Simulation summary

Co3Pt3Ni (space group R3m), (11-20) surface, 5.3 Å film
functional: GGA-PBEsol
total magnetic moment per atom: 1.06 μB/atom

Zr₃InC (space group #12)
functional: PET-MAD-S 1.6 (machine-learned potential)
bulk modulus B: 106 GPa

VSe₂H (space group #160), two-dimensional (2D) nanosheet, 2-layer slab
functional: rVV10
electron affinity: 4.57 eV

ZrTi₂V₂N₅ (space group #166), substitutional C on the N site (C(N)) (next to 6 V), 1 in every 20 substituted
functional: GGA-PBEsol
substitution energy: 1.17 eV

NaHF2 (space group Pnnm)
functional: r²SCAN
electron band mass: 0.60 m_0

HfGe₄SiN₈ (space group #160)
functional: HSE06
calculated max. energy gap near EF: 2.746 eV
calculated gap between the highest occupied and lowest unoccupied levels: 2.746 eV

Al4Ni3Ag (space group P-4m2)
functional: MACE-MPA-0 (machine-learned potential)
V/N: 13.5 Å³ per atom

Ta₂GaC MAX phase
functional: HISS
DOS within ~0.4 eV of EF: 0.268 states/eV per atom

AgCu4F8 (space group C2/m), neutral Cu vacancy (site 2 of 2), 26-atom cell, from the pure elements
functional: GGA-PBEsol
E_f: 0.73 eV

Ni₂Se₃S (space group #12), two-dimensional (2D) nanosheet, 2-layer slab
functional: r²SCAN+D3(BJ)
average nearest-neighbor distance ⟨dNN⟩: 2.312 Å
thickness excluding van der Waals radii: 7.708 Å
average spacing between adjacent layers: 5.001 Å

YNbNi₂Sn₂ (space group #160)
functional: GGA-PBEsol
calculated max. energy gap near EF: 0.395 eV
calculated gap between the highest occupied and lowest unoccupied levels: 0.395 eV

NbW₄ (100) surface (space group #12), d_slab = 6.5 Å
functional: HSE06
calculated band gap: 0.00 eV